tetragonal ErZrMn$_4$Si$_4$ (erbium zirconium manganese silicide) (space group P4/mmm) | r²SCAN+DMFT at 600 K with a fixed double counting, paramagnetic, from the conductivity under 0.5 eV | DMFT plasma frequency from the optical conductivity below 0.5 eV: 3.54 eV
CsCl-type MnHg (space group Pm$\bar{3}$m) | r²SCAN+DMFT at 600 K with a fixed double counting, paramagnetic, from the conductivity under 0.5 eV | DMFT plasma frequency from the optical conductivity below 0.5 eV: 3.74 eV
rhombohedral Mn$_6$Fe$_7$ intermetallic (space group R$\bar{3}$m) | r²SCAN+DMFT at 600 K with a fixed double counting, paramagnetic, from the conductivity under 0.5 eV | DMFT plasma frequency from the optical conductivity below 0.5 eV: 4.49 eV
Ti5ON4 (space group Immm) | r²SCAN+DMFT at 600 K with no U on the anions, paramagnetic, from the conductivity under 0.5 eV | DMFT plasma frequency from the optical conductivity below 0.5 eV: 7.04 eV
cubic Ti$_2$Mn intermetallic (space group Fd$\bar{3}$m), double counting: fixed, bands: r2scan, kelvin: 600, wavelength: 5000 | r²SCAN+DMFT at 600 K with a fixed double counting, paramagnetic, from the conductivity under 0.5 eV | DMFT plasma frequency from the optical conductivity below 0.5 eV: 3.58 eV
tetragonal MnFe$_8$ intermetallic (space group I4/mmm) | r²SCAN+DMFT at 600 K with a fixed double counting, paramagnetic, from the conductivity under 0.5 eV | DMFT plasma frequency from the optical conductivity below 0.5 eV: 5.32 eV
Fe5Si2B (space group I4/mcm) | r²SCAN+DMFT at 600 K with a fixed double counting, paramagnetic, from the conductivity under 0.5 eV | DMFT plasma frequency from the optical conductivity below 0.5 eV: 3.99 eV
Ce4Fe3B6 (space group R-3m) | r²SCAN+DMFT at 600 K with a fixed double counting and no 4f levels on trivalent Ce, paramagnetic, from the conductivity under 0.5 eV | DMFT plasma frequency from the optical conductivity below 0.5 eV: 3.07 eV
Ti8C2N3 (space group R-3m), double counting: following, bands: r2scan, kelvin: 600, wavelength: 5000 | r²SCAN+DMFT at 600 K with no U on the anions, paramagnetic, from the conductivity under 0.5 eV | DMFT plasma frequency from the optical conductivity below 0.5 eV: 3.67 eV
Fe5Ni7 (space group C2/m) | r²SCAN+DMFT at 600 K with a fixed double counting, paramagnetic, from the conductivity under 0.5 eV | DMFT plasma frequency from the optical conductivity below 0.5 eV: 5.21 eV
monoclinic CoCr$_2$Se$_4$ (cobalt chromium selenide) (space group C2/m) | r²SCAN+DMFT at 600 K with no U on the anions and a fixed double counting, paramagnetic, from the conductivity under 0.5 eV (remark: as a metal, which may be false) | DMFT plasma frequency from the optical conductivity below 0.5 eV: 2.53 eV
Mn10Ge3Si3 (space group P-62m) | r²SCAN+DMFT at 600 K with a fixed double counting, paramagnetic, from the conductivity under 0.5 eV | DMFT plasma frequency from the optical conductivity below 0.5 eV: 3.55 eV
TaMn3 (space group Fm-3m), double counting: fixed, bands: r2scan, kelvin: 600, wavelength: 5000 | r²SCAN+DMFT at 600 K with a fixed double counting, paramagnetic, from the conductivity under 0.5 eV | DMFT plasma frequency from the optical conductivity below 0.5 eV: 4.63 eV
monoclinic Ce$_2$Co$_2$Ge$_2$C (space group C2/m) | r²SCAN+DMFT at 600 K with a fixed double counting and no 4f levels on trivalent Ce, paramagnetic, from the conductivity under 0.5 eV | DMFT plasma frequency from the optical conductivity below 0.5 eV: 3.83 eV
monoclinic ScTi$_5$N$_6$ (scandium titanium nitride) (space group C2/m) | r²SCAN+DMFT at 600 K with no U on the anions, paramagnetic, from the conductivity under 0.5 eV | DMFT plasma frequency from the optical conductivity below 0.5 eV: 6.55 eV
rhombohedral Fe$_5$Co$_4$Ge (iron cobalt germanide) (space group R$\bar{3}$m), double counting: fixed, bands: r2scan, kelvin: 600, wavelength: 5000 | r²SCAN+DMFT at 600 K with a fixed double counting, paramagnetic, from the conductivity under 0.5 eV | DMFT plasma frequency from the optical conductivity below 0.5 eV: 4.35 eV
BiFeO4 (space group I41md) | PBEsol+DMFT at 600 K with no U on the anions, paramagnetic, from the conductivity under 0.5 eV (remark: as a metal, which may be false) | DMFT plasma frequency from the optical conductivity below 0.5 eV: 1.69 eV
trigonal MnCo$_3$Ge$_2$ (manganese cobalt germanide) (space group P$\bar{3}$m1), double counting: fixed, bands: r2scan, kelvin: 600, wavelength: 5000 | r²SCAN+DMFT at 600 K with a fixed double counting, paramagnetic, from the conductivity under 0.5 eV | DMFT plasma frequency from the optical conductivity below 0.5 eV: 3.49 eV
orthorhombic CrCoSi (chromium cobalt silicide) (space group Pnma) | r²SCAN+DMFT at 600 K with a fixed double counting, paramagnetic, from the conductivity under 0.5 eV | DMFT plasma frequency from the optical conductivity below 0.5 eV: 3.08 eV
Ti4CN3 (space group Cmmm), double counting: following, bands: r2scan, kelvin: 600, wavelength: 5000 | r²SCAN+DMFT at 600 K with no U on the anions, paramagnetic, from the conductivity under 0.5 eV | DMFT plasma frequency from the optical conductivity below 0.5 eV: 6.32 eV
TaFeB (space group P-62m) | r²SCAN+DMFT at 600 K with a fixed double counting, paramagnetic, from the conductivity under 0.5 eV | DMFT plasma frequency from the optical conductivity below 0.5 eV: 3.46 eV
orthorhombic Ti$_4$CuO$_2$ (titanium copper oxide) (space group Cmcm) | r²SCAN+DMFT at 600 K with no U on the anions, paramagnetic, from the conductivity under 0.5 eV | DMFT plasma frequency from the optical conductivity below 0.5 eV: 3.70 eV
Ti3CuO (space group Cmcm) | r²SCAN+DMFT at 600 K with no U on the anions, paramagnetic, from the conductivity under 0.5 eV | DMFT plasma frequency from the optical conductivity below 0.5 eV: 3.56 eV
rhombohedral Hf$_2$Fe$_3$Al intermetallic (space group R$\bar{3}$m) | r²SCAN+DMFT at 600 K with a fixed double counting, paramagnetic, from the conductivity under 0.5 eV | DMFT plasma frequency from the optical conductivity below 0.5 eV: 4.21 eV
tetragonal Ti$_5$N$_4$ (titanium nitride) (space group I4/m), double counting: following, bands: r2scan, kelvin: 600, wavelength: 5000 | r²SCAN+DMFT at 600 K with no U on the anions, paramagnetic, from the conductivity under 0.5 eV | DMFT plasma frequency from the optical conductivity below 0.5 eV: 4.46 eV
tetragonal MnGaGe (manganese gallium germanide) (space group P4/nmm) | r²SCAN+DMFT at 600 K with a fixed double counting, paramagnetic, from the conductivity under 0.5 eV | DMFT plasma frequency from the optical conductivity below 0.5 eV: 3.05 eV
cubic Mn$_3$CoSi (manganese cobalt silicide) (space group P2$_1$3) | r²SCAN+DMFT at 600 K with a fixed double counting, paramagnetic, from the conductivity under 0.5 eV | DMFT plasma frequency from the optical conductivity below 0.5 eV: 3.92 eV
Sc2Co3Si5 (space group C2/c), double counting: fixed, kelvin: 600, wavelength: 555 | r²SCAN+DMFT at 600 K with a fixed double counting, paramagnetic, from the conductivity under 0.5 eV | DMFT plasma frequency from the optical conductivity below 0.5 eV: 3.30 eV
orthorhombic ZrFe$_6$Ga$_6$ intermetallic (space group Immm) | r²SCAN+DMFT at 600 K with a fixed double counting, paramagnetic, from the conductivity under 0.5 eV | DMFT plasma frequency from the optical conductivity below 0.5 eV: 3.85 eV
Ti6CN3 (space group P21/m) | r²SCAN+DMFT at 600 K with no U on the anions, paramagnetic, from the conductivity under 0.5 eV | DMFT plasma frequency from the optical conductivity below 0.5 eV: 3.41 eV
MnFeCo2 (space group P4/mmm) | r²SCAN+DMFT at 600 K with a fixed double counting, paramagnetic, from the conductivity under 0.5 eV | DMFT plasma frequency from the optical conductivity below 0.5 eV: 4.80 eV
B2 TiCo (space group Pm-3m) | r²SCAN+DMFT at 600 K with a fixed double counting, paramagnetic, from the conductivity under 0.5 eV | DMFT plasma frequency from the optical conductivity below 0.5 eV: 5.13 eV